| Crystal | Symmetry | System | Method | Remark | Azimuthally averaged tensile surface stress [N/m] |
|---|---|---|---|---|---|
| (001)-oriented Al4Ba7Sb9 surface | No. 59 | outermost layer Sb, subsurface Ba, Ba2Sb4, 2 Al and 2 Al | r2SCAN+rVV10 | - | 0.0 |
| La2W2O9 | P-1 | (100) surface, ending in half a plane of O over half a plane of O and O | r2SCAN | - | 1.0 |
| (10-10)-oriented β-tungsten disilicide surface | - | outermost layer half a plane of W, subsurface 2 Si | r2SCAN | - | 2.9 |
| (13-40)-oriented thallous phosphate surface | No. 173 | outermost layer half a plane of Tl2O2, subsurface 2 Tl, PO, 2 O, half a plane of Tl2O2 and 2 Tl | r2SCAN | - | 0.2 |
| (001)-oriented AuHf2 surface | No. 139 | outermost layer half a plane of Au, subsurface Hf | r2SCAN | - | 2.2 |
| Dy2O3 | P-3m1 | (0001) surface, ending in O over Dy | r2SCAN | 4f levels left out | 4.5 |
| (001)-oriented Hg3S4Tl2 surface | No. 15 | outermost layer Tl, subsurface S | r2SCAN+rVV10 | - | 0.2 |
| Sc3AgN | I4/mcm | (101) surface, ending in half a plane of ScAg over Sc | r2SCAN | - | 0.8 |
| (001)-oriented Au2Si2Tb surface | No. 139 | outermost layer half a plane of Au, subsurface Si | r2SCAN | - | 0.6 |
| (111)-oriented elpasolite cesium silver antimony chloride surface | - | outermost layer half a plane of Ag, subsurface CsCl3 | r2SCAN+rVV10 | - | 0.1 |
| (001)-oriented Ge2Mg6Si surface | No. 71 | outermost layer half a plane of Mg2Si, subsurface Mg2Ge | r2SCAN | - | 0.4 |
| (130)-oriented NSiTi3 surface | No. 63 | outermost layer Si, subsurface Ti | r2SCAN | - | 2.3 |